Calculated properties

Compound	Space group	Case	Functional	Remark	Result	experimental value
Mg2Ge5ZnO8	P4mm	at 2 GPa	LDA	-	volume 12.5 Å³/atom	-
GaMn₂VO₆	No. 146	ε_biax = -0.8% in the (0001) plane	MACE-MPA-0 (machine-learned potential)	-	volume 10.7 Å³/atom	-
rutile TiO₂	-	-	LDA	-	computed smallest direct gap 1.768 eV	smallest direct gap = 3.2 eV (rutile)
ZnMn₃SeTe₃	No. 156	-	r²SCAN	-	volume 29.7 Å³/atom	-
HgAg₂GeSSe₃	No. 8	-	r²SCAN	doubtful: the gap is so narrow that the bands may be inverted	hole mass (harmonic mean over directions) 0.199 m_e	-
CuSiBiS	R3m	-	PBE0	-	computed smallest direct gap 1.814 eV; median energy of the optical transitions 4.579 eV	-
PbTi₃O	No. 221	-	r²SCAN+SOC	-	net magnetic moment 0.81 μB/atom	-
WSr₃O₆	No. 225	at p = 3 GPa	r²SCAN	-	volume 15.1 Å³/atom	-
Al₄Ni₂CoMn	No. 123	-	GGA-PBEsol	-	formation energy -0.53 eV/atom	-
TaGe	No. 198	-	AM05	-	density of states within about 0.2 eV of the Fermi level 0.321 states/eV per atom	-
AlZn₃La₁₂	No. 123	-	PET-OMat-S (machine-learned potential)	-	formation energy -0.09 eV/atom	-
GaPd₈Mn₂	No. 12	-	GGA-PBEsol	not the ground state	volume 14.4 Å³/atom	-